DFT results

V2HfScO6 [P1] by r2SCAN+U → conduction-band effective mass at 12° from the c axis 44 m₀
Na2RbGe2Br7 [Imm2] by r2SCAN+rVV10 → me* along a 0.079 m₀, conduction-band effective mass along c 1.2 m₀
CoSbP2O8 [P-1] by r2SCAN+U → me* (23° from a*) 1.2 m₀, electron effective mass along an axis tilted 12 degrees from [110] 1.5 m₀, conduction-band effective mass at 12° from the c axis 6.4 m₀
tungsten bronze Ta5LaK2O15 by r2SCAN → ab-plane effective electron mass 2.5 m₀, conduction-band effective mass along c 0.42 m₀